Computed values

According to PBEsol, alpha-magnesium bismuthide (11-20) (film thickness 7.0 Å) has a calculated band gap of 0.0 eV. When Mg3Bi2 (amorphous) is measured, the optical gap is 0.26 eV (film, 85 K, as deposited, unannealed, optical absorption).
At the rVV10 level, VTa2CN2 in Amm2, No. 38 shows a calculated band gap of 0.0 eV.